monoclinic Ba4RhAu in #12 by MACE-MPA-0 (machine-learned potential) -> bulk modulus K 11 GPa
LaPd3Ni2 in P6/mmm by MACE-MPA-0 (machine-learned potential) -> bulk modulus K 119 GPa
trigonal Cd2TeCl2 in #164 by r2SCAN+D3(BJ) -> bulk modulus K 32 GPa
monoclinic PdCu6Al7 in #10 by GGA-PBEsol -> bulk modulus K 136 GPa
cubic Ti3GaC in #221 by HSE -> bulk modulus K 173 GPa
C2H6IP in Pbca by rVV10 -> bulk modulus K 10 GPa
HfTi4N5 in I4/mmm by HSE -> bulk modulus K 296 GPa
tetragonal AgMn2GaSe4 in #121 by PET-OMat-S (machine-learned potential) (remark: not the ground state) -> bulk modulus K 50 GPa